hydroxylated (-111) surface of monoclinic HfO2 with terminal and bridging OH coverages of 2.3 and 2.3 nm⁻², respectively, reaction Mo(CO)6 → MoC6O6* (in which the surface's O-H bond parts), supercell area 1.31 nm², p_gas = 10 Pa | transition-state theory on optB88-vdW//r²SCAN+rVV10 (remark: r2SCAN+rVV10 missed its lab check on sticking probabilities; the product can fall back, so it assumes a further step that takes 1 s) | log10 of net reaction events per site per second at 150 °C, disregarding competing reactions: -5.2 | log10 of net reaction events per site per second at 250 °C, disregarding competing reactions: -7.1 | log10 of net reaction events per site per second at 350 °C, disregarding competing reactions: -8.4 | log10 of net reaction events per site per second at 450 °C, disregarding competing reactions: -9.3